First-principles data

Hg3PI3 (space group Pm), on the lattice of Hg3AsI3
functional: PBEsol
bulk modulus K: 13 GPa

Ca2AlNbO6 (space group Fm-3m)
functional: SevenNet-l3i5 (machine-learned potential)
bulk modulus K: 176 GPa

Sr2SiS4 (space group P21/m)
functional: PBEsol
bulk modulus K: 39 GPa

KIrS2 (space group P-3m1)
functional: MACE-MPA-0+D3(BJ) (machine-learned potential)
bulk modulus K: 71 GPa